{"formula": "Ru(acac)3 adsorbed on Ru(0001) precovered with 5.7 NH per nm²", "case": "1.59 nm² cell, acac: acetylacetonate", "xc": "rev-vdW-DF2", "remark": "this method missed its lab check on clean surfaces", "adsorption energy ΔE_ads (exothermic negative) [eV]": -2.11, "ΔΔE_ads vs. clean surface (positive = weaker binding) [eV]": 1.04}
{"formula": "cubic PtAl2", "sg": "Fm-3m, no. 225", "case": "fluorite-type structure, in tension along [211], other stresses relaxed", "xc": "DFT-r2SCAN", "remark": "past the first instability in r2SCAN", "stored elastic energy at 7.5% elongation [meV/atom]": 33.4, "stored elastic energy at 8.1% elongation [meV/atom]": 38.3, "stored elastic energy at 8.8% elongation [meV/atom]": 43.2, "stored elastic energy at 10% elongation [meV/atom]": 48.3}
{"formula": "reaction Al(Cp)* → Al* + (Cp)* on Al/Cu-terminated θ-CuAl2(101)", "xc": "rev-vdW-DF2", "length of the breaking Al-C bond in the transition state [angstrom]": 2.43, "transition-state imaginary-mode wavenumber with immobile slab atoms, sign dropped [cm⁻¹]": 48, "net adsorbate charge at the transition state from Bader analysis [e]": -0.16, "zero-point energy contribution to the forward activation barrier [eV]": -0.04}
{"formula": "trigonal SnS2", "sg": "P-3m1, no. 164", "case": "1T polytype, in tension along [10-10], other stresses relaxed", "xc": "rev-vdW-DF2", "remark": "the same calculation in r2SCAN+rVV10 missed its lab check; in r2SCAN+rVV10 an instability sets in before the peak", "ideal tensile strength σ_ideal at the first Cauchy stress maximum [GPa]": 9.82}
{"formula": "hydroxylated α-Al2O3(0001) with 15.3 bridging OH/nm²", "case": "reaction O-AlEt2* + O3 → O-AlEt(CH2CH2-OOOH)* (oxidant's insertion; following O-H* + AlEt3 → O-AlEt2* + C2H6; the grafted Al is bonded to one O and one OH of the surface), 1.37 nm² cell", "xc": "rev-vdW-DF2//r2SCAN+rVV10", "remark": "not checked against measurements; a barrierless path may exist; a lower path may exist; its electronic state is in doubt; one determinant describes ozone poorly", "transition-state energy relative to the adsorbed state [eV]": 0.26}
{"formula": "β-Ga2O3", "case": "Ag-for-Ga substitution (AgGa), charge 0, spin 1, on the Ga site with 6 O at a mean 2.00 Å, about Cs symmetry, nucleus: Ag with 6 O at 2.08 to 2.18 Å, part of the defect and with the most spin", "xc": "DD-PBE0 on HSE06 geometries", "integrated spin magnetization in the atom's Voronoi volume [electrons]": 0.863}
{"formula": "tetragonal ordered Ga0.5Al0.5Sb", "sg": "P-4m2, no. 115", "case": "Pt-for-Al substitution (PtAl), an ordered alloy", "xc": "r2SCAN+rVV10 with HSE06 band edges", "remark": "spin-orbit coupling matters here, and is left out; less sure for a partly filled d or f shell; a charge may not be stable", "(2−/−) double acceptor level above the valence band [eV]": 1.02, "(2−/−) double acceptor level below the conduction band [eV]": 0.08}
{"formula": "the gas-phase protolysis VOCl3 + CH3OH → VO(CH3O)Cl2 + HCl", "xc": "transition-state theory with Eckart tunneling on r2SCAN-D4//ωB97X-D3(BJ)", "remark": "the same calculation in ωB97M-V missed its lab check on rates", "base-10 logarithm of the limiting high-pressure rate constant k∞ in cm³ molecule⁻¹ s⁻¹ at 100 °C": -17.3, "base-10 logarithm of the limiting high-pressure rate constant k∞ in cm³ molecule⁻¹ s⁻¹ at 200 °C": -16.6, "base-10 logarithm of the limiting high-pressure rate constant k∞ in cm³ molecule⁻¹ s⁻¹ at 300 °C": -16.1, "base-10 logarithm of the limiting high-pressure rate constant k∞ in cm³ molecule⁻¹ s⁻¹ at 400 °C": -15.8}
{"formula": "rhombohedral LaAlO3", "sg": "R-3c", "case": "N on O's site next to N on O's site, in its lowest form at each charge", "xc": "DFT-HSE06", "remark": "rough, as the host's stress is far from linear; not checked against measurements", "relaxation volume in charge state +3 with the Fermi level at the valence band maximum [Å³]": 15.0, "relaxation volume in charge state +3 with the Fermi level at the conduction band minimum [Å³]": 10.7}
{"formula": "the aqueous cleavage of the Si-O bond of Si(CH3)(OH)2-OSiH3 (a cluster model of a low-k organosilicate) by OH⁻", "case": "4 further explicit waters, etchant at 1 mol/L, associative path", "xc": "ωB97M-V/C-PCM//B3LYP-D4", "remark": "this method missed its lab check", "ΔG of the reactant complex vs. separated reactants (25 °C) [kJ/mol]": -14.5, "ΔG_TS1 relative to the sum of the isolated reactants (Si–O bond making, T = 25 °C) [kJ/mol]": 44.8, "relative Gibbs energy of the intermediate adduct (25 °C, separated reactants taken as zero) [kJ/mol]": 26.2, "free energy of the second transition state (Si–O bond breaking) relative to the isolated reactants at 25 °C [kJ/mol]": 36.9, "ΔG of the product complex vs. separated reactants (25 °C) [kJ/mol]": -16.6}
{"formula": "HfN", "sg": "Fm-3m", "case": "free-standing 0.9 nm thick (100) film, 4 atomic layers", "xc": "PBEsol on rescaled r2SCAN geometries", "remark": "not checked against measurements", "excess energy with respect to bulk at 0 K [eV/atom]": 0.283, "surface excess energy based on nominal area at 0 K [J/m²]": 1.80}
{"formula": "wurtzite ZnO", "case": "vanadium-for-Zn substitution, charge +1, spin 1, about C3v symmetry, nucleus: O with 1 V at 1.92 Å and 3 Zn at 2.02 Å, 1.92 Å from the atom with the most spin", "xc": "DFT-HSE06", "smallest-magnitude principal value of the ¹⁷O hyperfine tensor [MHz]": 0.49, "¹⁷O principal hyperfine coupling constant (middle by magnitude) [MHz]": 0.49, "¹⁷O principal hyperfine coupling constant (largest in magnitude) [MHz]": 6.83, "core-polarization contribution to the ¹⁷O isotropic hyperfine coupling constant [MHz]": 1.00}
{"formula": "Ga2S3 monolayer (α-In2Se3 prototype)", "case": "at -4% biaxial strain, in a form with sixfold metals and the middle anion off-centre, on the polar form's lattice", "xc": "DFT-PBEsol", "remark": "not checked against measurements", "ΔE_tot w.r.t. the polar polymorph [meV per 5-atom cell]": 51.90}
{"formula": "monolayer hexagonal BN (h-BN), freestanding", "case": "one impact of a neutral 15 eV Ar atom, incident along the normal, aimed at a point 0.1 Å from the highest B atom, on a line that passes 0.10 Å from B at the top and 1.38 Å from N at the top, slab at 0 K, depths below the host's highest atom, negative above it", "xc": "r2SCAN molecular dynamics", "remark": "one trajectory, not a mean", "depth of the projectile at t = 91.5 fs [angstrom]": -1.99, "depth of the projectile at t = 121.1 fs [angstrom]": -2.61}
{"formula": "bare AlN(10-10)", "case": "ordered monolayer of the phosphonic acid C11H23O3P (R-PO(OH)2 → RPO3H* + H*, R = undec-10-enyl, H* on a surface anion)", "xc": "BEEF-vdW on rev-vdW-DF2 geometries", "remark": "not checked against measurements; a small difference, which magnifies errors; at one density or more, protons moved, so the layer isn't quite the equation's product; at one density or more, the molecules pull a cation off the surface, and may etch it", "incremental reaction energy per added molecule (3.24 → 4.32 nm⁻², negative if exothermic) [eV]": -3.0}
{"formula": "Zn on Hf's site near the interface of amorphous HfO2 on amorphous InGaZn4O7", "case": "1.9 Å into the amorphous HfO2 from interface 2, at a site bonded to 8 O", "xc": "DFT-HSE06", "remark": "one site in one model; includes a wider rearrangement of the stack; involves a charge at which the stack's own anions bond to each other; not converged with the cell's size; this method missed its lab check", "(0/-2) charge transition level above the VBM of amorphous InGaZn4O7 [eV]": 1.90, "E_CBM(a-InGaZn4O7) − ε(0/-2) [eV]": 0.57, "(0/-2) charge transition level above the VBM of amorphous HfO2 [eV]": 1.86, "E_CBM(a-HfO2) − ε(0/-2) [eV]": 3.69}
{"formula": "tetragonal Ru2Al3", "sg": "I4/mmm, no. 139", "case": "Ag diffusion via vacancies, on Al's site, paired with a vacancy of Al", "xc": "RPBE on r2SCAN geometries", "remark": "the same calculation in r2SCAN missed its lab check; an upper bound", "Ea for diffusion at constant cv [eV]": 0.78}
{"formula": "clean (111) surface of copper", "case": "C atom (bonded to H, O and 2 C; C-O 1.42 Å, C-C 1.52 Å) of intact adsorbed Ti(OiPr)4, coverage 0.67 per nm²", "xc": "r2SCAN on r2SCAN+rVV10 geometries", "remark": "the hole is probably overscreened in this small cell; a charge-transfer final state, so the main line may lie higher", "Bader charge of C with the core hole (hole charge included) [e]": -0.55, "increase in the adsorbate's Bader electron population with the core hole (an overestimate of the charge transfer)": 0.65}
{"formula": "the reactant complex of the gas-phase ligand exchange HfH3I + AlH3 → HfH4 + AlH2I", "case": "singlet", "xc": "PW6B95-D3(BJ)//ωB97X-D3(BJ)", "remark": "not checked against measurements", "enthalpy change from the free reactants at 298 K [kJ/mol]": -189.6}
{"formula": "Al2O3 on the As-terminated In0.5Ga0.5As(001) surface", "case": "As dangling bond (backed by one Al, one Ga and one In) (charge +1; 1.1 Å into the In0.5Ga0.5As from the interface; nearest its centre are As at 0.0 Å, Al at 2.5 Å and Ga at 2.5 Å) in a stack", "xc": "PBEsol on HSE06 geometries", "remark": "atoms' shifts narrowly missed their lab check; one small model of the interface; the alloy is an ordered stand-in", "initial-state contribution to the defect-induced O 1s binding-energy shift ΔEB, averaged over 2 atoms at a distance of 3.6 Å from the defect center [eV]": 0.20, "initial-state As 3d XPS shift produced by the defect at a single atomic site 3.8 Å from its center [eV]": 0.15, "initial-state O 1s XPS shift produced by the defect at a single atomic site 3.9 Å from its center [eV]": 0.13, "initial-state Al 2p XPS shift produced by the defect at a single atomic site 3.9 Å from its center [eV]": 0.03, "initial-state O 1s XPS shift produced by the defect at a single atomic site 4.0 Å from its center [eV]": 0.26, "initial-state As 3d XPS shift produced by the defect at a single atomic site 4.0 Å from its center [eV]": 0.16}
{"formula": "a-InGaZnO (In:Ga:Zn = 1:1:2)", "case": "O atom (neighbours Ga at 1.94 Å (which has 4 O), Zn at 2.00 Å (4 O), Zn at 2.02 Å (3 O), Zn at 2.04 Å (4 O); 2.5 Å from the defect) at an O vacancy (charge 0; the missing O was bonded to 2 In and 2 Zn; nearest metals Zn at 1.6 Å, In at 1.9 Å, In at 2.4 Å, Zn at 2.6 Å and Ga at 3.3 Å)", "xc": "HSE06 ΔSCF on r2SCAN geometries", "remark": "not checked against measurements; a learned potential made the glass", "O 1s binding energy relative to the average for oxygen in the defect-free film [eV]": 0.75}
{"formula": "the gas-phase ligand exchange Cu(hfac)(cod) + AlH3 → CuH(cod) + AlH2(hfac)", "case": "cod: 1,5-cyclooctadiene, hfac: hexafluoroacetylacetonate", "xc": "ωB97X-D3(BJ)", "new Cu–H bond length in the first product [angstrom]": 1.54, "MBO(Cu–H) for the new bond in the first product": 1.00, "charge on Cu in the first product from Hirshfeld population analysis [e]": 0.15, "length of the newly formed Al–O bond in the second product [angstrom]": 1.87, "BO_Mayer(Al–O) of the new bond in product 2": 1.28, "Al Hirshfeld charge (product 2) [e]": 0.45}
{"formula": "reaction Ni(iPr-dad)2* → Ni(CH3CH(CH2)NCHCHNCH(CH3)CH3)(iPr-dad)* + H* on Al-terminated NiAl(100)", "case": "iPr-dad: 1,4-diisopropyl-1,4-diazabutadiene", "xc": "r2SCAN+rVV10//rev-vdW-DF2", "remark": "the same calculation in rev-vdW-DF2 missed its lab check", "energy barrier for the surface reaction from the adsorbed initial state [eV]": 1.23, "transition-state energy relative to the gas-phase reactant [eV]": -2.31}
{"formula": "otherwise H-covered Si(001)-2×1", "case": "band of the bend of GeH bonded to three Si (2 modes per cell) at the reacting site after the step H2O(g) → OH* + H* (at the two atoms of one dimer (bare Si and bare Ge)), 2.4 nm² cell", "xc": "r2SCAN+rVV10", "remark": "the product may have lower forms", "lowest harmonic frequency in the band [cm⁻¹]": 548, "harmonic frequency ω of the band's highest-frequency mode [cm⁻¹]": 562}
{"formula": "cubic Ir", "sg": "Fm-3m, no. 225", "case": "(111) cleavage with Ni replacing Ir atoms at the fracture plane, 3.91 Ni per nm² or 1 per 4 primitive cells of the plane, neutral cell, cut between atomic planes 2.22 Å apart", "xc": "DFT-r2SCAN", "remark": "this method missed its lab check; r2SCAN probably overstates the clean faces' magnetism", "relaxed ΔW_sep per Ni atom (bulk-to-surface E_seg, negative if embrittling) [eV]": 0.04, "relative change in relaxed work of separation with respect to the pure crystal [%]": 0.5}
{"formula": "the reaction TiBr4* + Al* → TiBr3* + AlBr* on Al-terminated Al3Ti(110) precovered with 17.1 Al per nm²", "case": "1.4 nm² cell", "xc": "harmonic transition-state theory on rev-vdW-DF2", "remark": "this method missed its lab check on clean surfaces' barriers; the surface itself rearranges; the layer rearranges into a higher form than its reference, and a lower one may exist; the path may rise further; only an estimate, as no saddle converged; may be too fast, as any rise to the separated fragments isn't counted", "log10 k_fwd (s⁻¹ per site, unit coverages) at 200 °C": 10.1, "log10 k_fwd (s⁻¹ per site, unit coverages) at 300 °C": 10.5, "log10 k_fwd (s⁻¹ per site, unit coverages) at 400 °C": 10.8}
{"formula": "(101) surface of α-cristobalite SiO2 with a single-silanol density of 4.9 nm⁻²", "case": "surface O atom (bonded to Si, and to Sb of the adsorbate; 0.3 Å below the adsorbate-free surface's top heavy atom) beside the adsorbed product of the step O-SbCl2* + H2S → O-SbCl(SH)* + HCl (earlier: SbCl3 binds at O-H and loses Cl as HCl), coverage 0.61 per nm²", "xc": "HSE06 ΔSCF on r2SCAN+rVV10 geometries", "remark": "its lab check passed, but had no case like this; the product may have lower forms; less sure, as electrons probably drifted into a level that the hole pulls down", "O 1s binding energy (referenced to the vacuum level of the adsorbate-free surface, calibrated to one measured line) [eV]": 536.98, "XPS chemical shift of O 1s from the substrate component [eV]": -0.97}
{"formula": "polar orthorhombic (Pca21) Hf0.75Zr0.25O2 with Sc on 6.25% of the cation sites and compensating vacancies on 1.56% of the O sites", "case": "stress-free, one quasi-random Hf23Zr7Sc2O63 cell, uniform polarization reversal through the tetragonal structure", "xc": "DFT (LDA)", "remark": "the same calculation in r2SCAN+rVV10 missed its lab check; real films switch at far lower fields", "intrinsic coercive field for forward switching, from the steepest slope of the energy path [MV/cm]": 12.6, "intrinsic Ec from the steepest slope of the path (backward) [MV/cm]": 12.7}
{"formula": "baddeleyite-type HfO2", "case": "Cu-for-Hf substitution (CuHf), charge -2, 1 unpaired electron, Cu relaxed off the site, no free-carrier scattering, 1e20 defects/cm³, averaged over directions", "xc": "PBEsol (partly with r2SCAN force constants) + T-matrix and Boltzmann transport", "remark": "the same calculation in r2SCAN missed its lab check on dopants that give free carriers; the defect's scattering is probably a little low; leaves out scattering by the defect's spin or reorientation; the host's anharmonic force constants fit less well than usual", "relative lowering of the 300 K lattice thermal conductivity [%]": 23, "excess thermal resistivity at 300 K [m K/kW]": 23}
{"formula": "the reaction CH3CH2OH* + F* → CH3CH2O* + HF* on Rh(111) precovered with 9.9 F per nm²", "case": "1.01 nm² cell", "xc": "rev-vdW-DF2", "remark": "this method missed its lab check on clean surfaces' barriers; an adsorbed state may be short-lived", "activation barrier for the back reaction starting from separately adsorbed products [eV]": 1.11}
{"formula": "the gas-phase dissociation Pt(MeCp)HMe2 → Pt(MeCp)HMe + CH3", "xc": "B2GP-PLYP-D3(BJ)//ωB97X-D3(BJ)", "remark": "not checked against measurements", "bond dissociation energy D_0 [eV]": 2.40}
{"formula": "the second intermediate in the aqueous oxidation of the Ge-Ge bond of Ge(OH)F2-GeH3 (a cluster model of germanium) by H2O2", "case": "3 further explicit waters, etchant at 1 mol/L, multistep oxidation; at this point: with the bond broken and nothing in its place", "xc": "ωB97M-V/SMD//B3LYP-D4", "IAO charge on the central Ge atom [e]": 0.99, "leaving Ge atom charge (IAO) [e]": 0.83}